Computed values

clean (111) surface of Ir, reaction OMe* → H2C=O* + H* (ligand's decomposition on a metal; following MeOH → OMe* + H), 1.02 nm² cell; RPBE//r²SCAN+rVV10 (remark: not checked against measurements); ΔE_rxn 0.01 eV; E_rxn to the product, at the best site located -0.07 eV
vitreous Hf₂Si₂O₅N₂, reaction Si-N + H2 → Si-H + H-N of one molecule with one Si-N bond, at one 1.68 Å bond picked for a low transition state, with the attacked Si bonded to 2 O and 2 N, and the leaving N to 2 Si and 1 Hf at angles of 121° and 128° to the bond; r²SCAN on r²SCAN+rVV10 geometries (remark: the same calculation in r2SCAN+rVV10 missed its lab check on reaction energies; a learned potential made the glass; other bonds change too; the search is unsure in glasses with a metal; the attacked bond doesn't fully break); ΔE_rxn (vs. free molecule + empty glass, negative = favourable) 0.48 eV
the reaction AlHCl2* → AlCl2* + H* on Al/Cu-terminated θ-CuAl2(101); optB88-vdW//rev-vdW-DF2 (remark: this method puts whole depositions too far uphill); energy of reaction with all species adsorbed separately -0.11 eV
hydrogenated a-SiCN containing 21 atom % H (Si₄₆N₃₂C₂₆H₂₈ supercell), reaction Si-H + HBr → Si-Br + H2 of one molecule with one Si-H bond, lowest found in a search over such bonds; r²SCAN+rVV10 (remark: this method missed its lab check on reaction energies; the glass is a bond-switching model; this glass's gap and easiest reactions may be those of defects); reaction energy E_rxn (w.r.t. the isolated molecule and bare glass, by-product outgassed, negative if downhill) -1.18 eV
the reaction CH3CH2I* → CH3CHI* + H* on Ru(0001) precovered with 4.9 I per nm², 1.02 nm² cell; optB88-vdW//rev-vdW-DF2 (remark: not checked against measurements); energy of reaction with all species adsorbed separately 0.43 eV
Al–amidinate cleavage on Al/Ru-terminated RuAl(110) (Al(CH₃CH(CH₂)CH₃)2(Me-amd)* → Al(CH₃CH(CH₂)CH₃)2* + Me-amd*), Me-amd: N,N'-dimethylacetamidinate; rev-vdW-DF2 (remark: this method puts whole depositions too far uphill); energy of reaction with all species adsorbed separately -0.05 eV
*SiI₃OCH₃ → *SiI₂OCH₃ + *I on NbSi₂(10-12) (Si-terminated); RPBE//rev-vdW-DF2 (remark: not checked against measurements); energy of reaction with all species adsorbed separately -1.29 eV
RhCl(a) → Rh(a) + Cl(a) dissociation step on the Rh(100) facet; RPBE//rev-vdW-DF2 (remark: this method puts whole depositions too far uphill); energy of reaction with all species adsorbed separately 0.12 eV
Al(CH₃)I(ads) → Al(CH₃)(ads) + I(ads) on Al-terminated D023-ZrAl₃(110); rev-vdW-DF2 (remark: this method puts whole depositions too far uphill); energy of reaction with all species adsorbed separately -0.19 eV
step SiClOCH(CH₃)₂* → CH₃CH(CH₃)O* + SiCl* on the (131) surface of C54-TiSi₂ (a < b < c) with Si/Ti termination; optB88-vdW//rev-vdW-DF2 (remark: not checked against measurements); energy of reaction with all species adsorbed separately 0.00 eV
reaction TaCp(NH)* → TaCpN* + H* on N-terminated ε-TaN(10-11); RPBE//rev-vdW-DF2 (remark: this method puts whole depositions too far uphill); energy of reaction with all species adsorbed separately -0.65 eV
otherwise adsorbate-free InN(10-10) surface, reaction GaCl2* → GaCl* + Cl* (decomposition of an adsorbed fragment; the group's Cl moves to a surface In atom that is three or more bonds from its site, and its Ga atom bonds to a surface N atom that is two bonds from its site) at two bonded surface atoms (In-H and N-GaCl2), 1.61 nm² cell; rev-vdW-DF2//r²SCAN+rVV10 (remark: not checked against measurements; the initial surface has a lower form; the surface rearranged as it relaxed); ΔE_rxn -0.60 eV